r2SCAN meta-GGA predicts that NbRu3RhGa3 (space group R-3m) (spin-orbit: if heavy) has a resistivity at 300 K of a square wire 8 nm wide in r2SCAN, with any correction for spin-orbit coupling of 31.9 μΩ cm.
r2SCAN meta-GGA predicts that monoclinic Ca₂Cu₂SSi₂Y (space group P2₁/m, no. 11) has a resistivity at 300 K of a square wire 8 nm wide in r2SCAN, with any correction for spin-orbit coupling of 44.4 μΩ cm, a Drude lifetime of the electrons at 300 K in r2SCAN, with any correction for spin-orbit coupling of 9.7 fs, a phonon-limited resistivity at 77 K by Ziman's formula in r2SCAN, with any correction for spin-orbit coupling of 6.78 μΩ cm, a plasma energy in r2SCAN, with any correction for spin-orbit coupling of 3.22 eV, a rise of the phonon-limited resistivity with temperature at 300 K in r2SCAN, with any correction for spin-orbit coupling of 0.375 % per K and a ratio of the highest to the lowest resistivity by direction of 25.40.